Computed values

Formula  Symmetry  System  Method  Remark  Result
α-aluminum(III) oxide  R$\bar{3}$c  H at an interstitial site next to H at an interstitial site, charge +2, C1 symmetry, local vibrational mode: the 3rd highest of 6, a bend or wag of H across its bond to O  RPBE at r²SCAN's lattice  -  ω$_{harm}$ 1260 cm⁻¹
pair of neutral Sc and Br atoms in vacuum  -  head-on approach along the lowest potential curve found, at the stated c.m. energy  scalar-relativistic MP2  not checked against measurements  turning-point distance for a collision energy of 1 eV 1.783 Å; turning-point distance for a collision energy of 3 eV 1.715 Å; turning-point distance for a collision energy of 10 eV 1.563 Å; turning-point distance for a collision energy of 30 eV 1.345 Å; turning-point distance for a collision energy of 300 eV 0.793 Å; turning-point distance for a collision energy of 1000 eV 0.543 Å
SiO$_{2}$ on Si$_{0.75}$Ge$_{0.25}$(001) with the in-plane lattice parameter of the Si$_{0.75}$Ge$_{0.25}$ fixed to that of Si  -  Si dangling bond (backed by two Si and one Ge, a centre of the Pb family) near the interface, 0.9 Å into the Si0.75Ge0.25 from interface 1, total charge 0, reaction: Si-Cl + H2O → Si-OH + HCl  RPBE  one path at one site in one model; not checked against measurements  energy barrier from the initial state to the transition state 0.63 eV; activation energy of the reverse reaction 0.12 eV; energy of reaction (final minus initial state) 0.51 eV
low-density amorphous InGaZnO$_{4}$ (5.53 g/cm³)  -  O atom (bonded to 1 In and 2 Ga at 1.86 to 2.13 Å), non-defective cell, melt-quench realization 3  LAK on r²SCAN geometries  such values missed their lab check; a learned potential made the glass  nuclear quadrupole coupling constant C_Q of ¹⁷O 5.97 MHz
a Ge dangling bond (backed by two Ge and one O) near the interface of GeO2 on Ge(001)  -  0.9 Å into the Ge from interface 1, total charge 0, reaction: Ge• + H2 → Ge-H + H  r²SCAN+rVV10  one path at one site in one model; the released atom ends up bonded, not free; not checked against measurements  energy barrier from the initial state to the transition state 1.29 eV
amorphous HfO$_{2}$ film surface with an areal OH density of 6.7/nm²  -  tetrakis(tert-butoxo)hafnium adsorbed on a full inhibitor layer of butylphosphonic acid (bound by BuPO3H2 + OH* → PC4H10O3* + H2O; 3.3 per nm²), cell footprint 1.19 nm², gas pressure set to 10 Pa  transition-state theory on ωB97M-V//r²SCAN+rVV10  not checked against measurements; crowded by its periodic images; one patch of a glass that a learned potential made; with estimated vibrations  log10 of the fractional coverage of physisorbed or chemisorbed intact molecules in equilibrium with the gas at 250 °C, not counting reactions -6.8
centrosymmetric orthorhombic (Pbcn) HfO$_{2}$ with Pb dopants on 3.12% of the metal sites and dopant-compensating vacancies on 1.56% of the O sites  -  0 GPa, Hf$_{31}$PbO$_{63}$ quasirandom supercell, single configuration  r²SCAN  not checked against measurements  energy relative to the polar o-phase (Pca2_1) 27.9 meV per formula unit
CsCl-type RuAl(110) under a thin melt-quenched Si3N4 layer  -  layer of 49 atoms per nm², mean of 2 samples, 101 Å² surface cell  r²SCAN  not checked against measurements; a learned potential made the layer  fraction of reflected electrons with conserved in-plane wavevector 0.39; electron band-switching probability on reflection 0.43
Cu$_{2}$O(100) surface bearing 5.6 bridging OH groups per nm², representing the native oxide of copper  -  reaction O-[C3H9Si]* + HfCl4 → O-HfCl3* + [C3H9Si]Cl at a full inhibitor layer of (dimethylamino)trimethylsilane (bound by SiMe3(NMe2) + H* → SiC3H9* + C2H7N; 2.8 per nm²), less one molecule per cell,, cell footprint 1.43 nm², gas pressure set to 10 Pa  transition-state theory on HSE06-D3(BJ)//r²SCAN+rVV10  not checked against measurements; with estimated vibrations  log k (base 10, k in s⁻¹) for the surface reaction from the adsorbed state at 250 °C -9.4
vacant N site near the interface of Si$_{3}$N$_{4}$ on both polar faces of Al$_{0.25}$Ga$_{0.75}$N  -  interface 2: N-polar Al$_{0.25}$Ga$_{0.75}$N(000$\bar{1}$) against Si$_{3}$N$_{4}$, site 3.3 Å into Al$_{0.25}$Ga$_{0.75}$N with 1 Al and 3 Ga neighbours  r²SCAN  one site in one model; the same calculation in HSE06 missed its lab check  E(+1/-1) − E$_{V}$, with E$_{V}$ of Al$_{0.25}$Ga$_{0.75}$N 2.35 eV
otherwise H-covered 4H-SiC(000-1)  -  reaction SiH2Cl2(g) → SiHCl2* + H* (dissociative adsorption) at two neighbouring top atoms (bare C and bare C), 0.98 nm² cell  transition-state theory on HSE06-D3(BJ)//r²SCAN+rVV10  r2SCAN+rVV10 missed its lab check on barriers; a spin crossing wasn't calculated  log10 of the rate in s⁻¹ per unoccupied site for gas-phase reactant at 1 Torr crossing the barrier at 1100 °C 4.2; log10 of the rate in s⁻¹ per unoccupied site for gas-phase reactant at 1 Torr crossing the barrier at 1350 °C 4.1; log10 of the rate in s⁻¹ per unoccupied site for gas-phase reactant at 1 Torr crossing the barrier at 1600 °C 4.1
the gas-phase dissociative ionization e⁻ + SnH3(OMe) → SnH3⁺ + OCH3 + 2 e⁻  -  -  B2GP-PLYP-D3(BJ)//ωB97X-D3(BJ)  not checked against measurements  thermodynamic threshold energy at 0 K 10.87 eV
outward diffusion of F at the Si-terminated CoSi2(111) surface  -  the most weakly bound atom of an adsorbed layer of 4.0 F atoms/nm² (2 per cell), with the others left on the surface, from its most stable site 2.58 to 5.16 Å deep to that up to 2.58 Å deep  BEEF-vdW + harmonic transition-state theory on rescaled rev-vdW-DF2 geometries and vibrations  not checked against measurements; the thin clean slab is slightly more stable with its upper planes slid; a whole plane shifted sideways, so it may depend on the slab's size; the saddle leads to a state with a displaced host atom  log₁₀[k(200 °C)/s⁻¹] 9.5; log₁₀[k(300 °C)/s⁻¹] 10.1; log₁₀[k(400 °C)/s⁻¹] 10.5
non-polar orthorhombic (Pbcn) Hf0.25Zr0.75O2  -  stress-free, one quasi-random Zr24Hf8O64 cell  HSE06 on r²SCAN+rVV10 geometries  not checked against measurements  energy relative to the polar o-phase (Pca2_1) 31.9 meV per formula unit
Al-Ta co-doped m-ZrO$_{2}$ (P21/c), 12.5 cat% Al and 12.5 cat% Ta  -  0 GPa, Zr$_{24}$Al$_{4}$Ta$_{4}$O$_{64}$ quasirandom supercell, single configuration  r²SCAN+rVV10  not checked against measurements  energy relative to the polar o-phase (Pca2_1) -43.1 meV per formula unit
the second intermediate in the aqueous cleavage of the Si-N bond of Si(NHSiH3)2F-NHSiH3 (a cluster model of silicon nitride) by water (helped by H3PO4)  -  3 further explicit waters, etchant at 1 mol/L, associative path; at this point: adduct  B3LYP-D4/C-PCM  -  Si–N distance to the leaving group 1.719 Å; Si–O bond distance (new bond) 1.810 Å; angle subtended at the central atom by the added group and the leaving group 89 deg